Task: estimate the PBEsol result for B2 MnNi.
Answer: electronic density of states near the Fermi level (within about 0.4 eV) 0.798 states/eV per atom, spin polarization near E_F -41.67 % and largest on-site spin moment 3.432 Bohr magnetons

Q: What does SOGGA give for Nb2W4Mo3 in P-3m1?
A: The electronic density of states near the Fermi level (within about 0.4 eV) is 0.477 states/eV per atom.

Q: What does MVS give for MgMo2Ni2Rh in I4mm?
A: The electronic density of states near the Fermi level (within about 0.4 eV) is 0.715 states/eV per atom.

Q: What does r2SCAN give for TiNbCo2Al10 in I4/mmm?
A: The electronic density of states near the Fermi level (within about 0.4 eV) is 0.420 states/eV per atom and the energy relative to the composition-weighted average of NbCoAl5 and TiCoAl5 in their P4/mmm forms is -1.846 meV atom⁻¹.

Q: What does SG4 give for the Cd_Pd defect in PdPt5 in P4/mmm, tetragonal (substitution level 1/4)?
A: The electronic density of states near the Fermi level (within about 0.4 eV) is 1.471 states/eV per atom.

Task: estimate the LDA result for the Vac_Se⁰ defect in La2AsSe in I4_1/amd, tetragonal (calculated in a cell of 32 atoms).
Answer: electronic density of states near the Fermi level (within about 0.4 eV) 0.434 states/eV per atom

Q: What does r2SCAN give for the La_Sr defect (12-fold site) in Pt4Sr3Ge2 in C2/m, monoclinic (substitution level 1/9)?
A: The electronic density of states near the Fermi level (within about 0.4 eV) is 0.406 states/eV per atom.

Q: What does r2SCAN give for AuIn2 in Fm-3m (remark: doubtful)?
A: The electronic density of states near the Fermi level (within about 0.4 eV) is 0.299 states/eV per atom.

Q: What does HSE06 give for the Cd_Au defect in L12 CuAu3 (substitution level 1/24)?
A: The electronic density of states near the Fermi level (within about 0.4 eV) is 0.249 states/eV per atom.

Q: What does r²SCAN+SOC give for the W_Nb⁰ defect in Mo5W2Nb in I4/mmm, tetragonal (calculated in a cell of 32 atoms)?
A: The electronic density of states near the Fermi level (within about 0.4 eV) is 0.471 states/eV per atom.

Task: estimate the vdW-DF-cx result for the Ga_Au defect in AuPtRhTi in I-4m2, tetragonal (substitution level 1/8).
Answer: electronic density of states near the Fermi level (within about 0.4 eV) 0.544 states/eV per atom

Q: What does HISS give for Hf substituting for Y in YAlGe in I4/mmm (1 in 10)?
A: The electronic density of states near the Fermi level (within about 0.4 eV) is 0.331 states/eV per atom.

Q: What does r2SCAN give for a neutral Pt vacancy (site 2 of 2) in Ru5Pt3 in Cmm2 (32-atom cell)?
A: The electronic density of states near the Fermi level (within about 0.4 eV) is 1.128 states/eV per atom.

Task: estimate the LAK result for the C_i⁰ defect in Nb2TaSiC4 in P3m1, trigonal (calculated in a cell of 32 atoms).
Answer: electronic density of states near the Fermi level (within about 0.4 eV) 0.326 states/eV per atom

Task: estimate the r2SCAN result for the Co_Ni defect in NiMn3 in Fmmm, orthorhombic (substitution level 1/8) (remark: doubtful).
Answer: electronic density of states near the Fermi level (within about 0.4 eV) 0.615 states/eV per atom, spin polarization near E_F -39.23 %, net magnetic moment of the simulation cell (spin only) 30.31 Bohr magnetons and largest on-site spin moment 3.805 Bohr magnetons

Task: estimate the HSE06 result for Sn2Si9C in P3m1, trigonal.
Answer: electronic density of states near the Fermi level (within about 0.4 eV) 0.132 states/eV per atom

Q: What does HSEsol give for Ga2MoTi2 in P4/mbm, tetragonal?
A: The electronic density of states near the Fermi level (within about 0.4 eV) is 0.466 states/eV per atom.

Task: estimate the rMS-RPBEl result for In2NiTe4 in C2, monoclinic.
Answer: electronic density of states near the Fermi level (within about 0.4 eV) 0.678 states/eV per atom

Task: estimate the PBEsol result for the In_Mn defect in B2 PdMn in Pm-3m, cubic (substitution level 1/16).
Answer: electronic density of states near the Fermi level (within about 0.4 eV) 0.619 states/eV per atom, spin polarization near E_F -4.45 %, net magnetic moment of the simulation cell (spin only) 4.036 Bohr magnetons and largest on-site spin moment 3.883 Bohr magnetons

Q: What does r2SCAN give for the Nb_Ta defect (next to 4 Ge and 1 Si) in V2Ta2GeSi in P4mm, tetragonal (substitution level 1/8)?
A: The electronic density of states near the Fermi level (within about 0.4 eV) is 0.522 states/eV per atom.

Task: estimate the r2SCAN result for the Pb_Ga defect in GaRhU in P-62m, hexagonal (16.7% Pb doping).
Answer: electronic density of states near the Fermi level (within about 0.4 eV) 0.989 states/eV per atom, spin polarization near E_F 41.39 %, net magnetic moment of the simulation cell (spin only) 12.74 Bohr magnetons and largest on-site spin moment 2.112 Bohr magnetons

Q: What does PBEsol give for the Pd_Au defect in AuZr in P4/nmm, tetragonal (substitution level 1/16)?
A: The electronic density of states near the Fermi level (within about 0.4 eV) is 0.550 states/eV per atom.

Task: estimate the AM05+U result for the Er_Cd defect in cadmium monoxide (CdO) in Fm-3m, cubic (substitution level 1/16).
Answer: electronic density of states near the Fermi level (within about 0.4 eV) 0.049 states/eV per atom, spin polarization near E_F -22.67 %, net magnetic moment of the simulation cell (spin only) 2.97 Bohr magnetons and largest on-site spin moment 2.922 Bohr magnetons

Task: estimate the r2SCAN result for the Ge_Sn defect (site 2 of 2) in Sn4MgSe5 in C2/m, monoclinic (substitution level 1/12).
Answer: electronic density of states near the Fermi level (within about 0.4 eV) 0.045 states/eV per atom

Q: What does r2SCAN give for Sc2RhGa8 in P4/mmm?
A: The electronic density of states near the Fermi level (within about 0.4 eV) is 0.306 states/eV per atom.

Task: estimate the PBEsol result for the Nb_Zr defect (14-fold site) in Zr3Sb4 in I4/mmm, tetragonal (substitution level 1/15).
Answer: electronic density of states near the Fermi level (within about 0.4 eV) 0.543 states/eV per atom

Task: estimate the LDA result for Cu substituting for Au in Y3Ru2Au in P4/mmm (1 in 4).
Answer: electronic density of states near the Fermi level (within about 0.4 eV) 0.540 states/eV per atom

Q: What does HISS give for BiIn2O5 in C2/c, monoclinic (remark: doubtful: the average over energy may be far from the value at the Fermi level itself, and can even change the other way)?
A: The electronic density of states near the Fermi level (within about 0.4 eV) is 0.174 states/eV per atom.

Task: estimate the OFR2 result for Ta5NbW6 in Immm.
Answer: electronic density of states near the Fermi level (within about 0.4 eV) 0.781 states/eV per atom

Q: What does LDA give for a neutral C interstitial in PtAu3 in Pmm2 (32-atom cell)?
A: The electronic density of states near the Fermi level (within about 0.4 eV) is 0.416 states/eV per atom.

Q: What does LAK give for GaCr6As in Pm-3, cubic?
A: The electronic density of states near the Fermi level (within about 0.4 eV) is 0.710 states/eV per atom.

Q: What does PBEsol give for the In_Ge defect in GaMnGe in P4/nmm, tetragonal (substitution level 1/8)?
A: The electronic density of states near the Fermi level (within about 0.4 eV) is 0.548 states/eV per atom, the spin polarization near E_F is -30.30 % and the largest on-site spin moment is 1.930 Bohr magnetons.